Calculations on PF₃/Mo(110) with r²SCAN+rVV10//rev-vdW-DF2 (remark: the same calculation in rev-vdW-DF2 missed its lab check on binding energies) yield a harmonic ΔG_ads at 200 °C, 10 Pa of -0.63 eV, a harmonic ΔG_ads at 300 °C, 10 Pa of -0.38 eV and a harmonic ΔG_ads at 400 °C, 10 Pa of -0.14 eV.